DFT results

Within DFT-r2SCAN, triclinic Ta₇Nb₈TlC₁₆ (P1̄, No. 2) is found to have a shear modulus of 193 GPa and a modulus of elasticity in tension of 477 GPa.

Within r²SCAN+rVV10, orthorhombic InAsSe₃ (Cmc2₁, No. 36) is found to have a formation enthalpy of -0.40 eV per atom.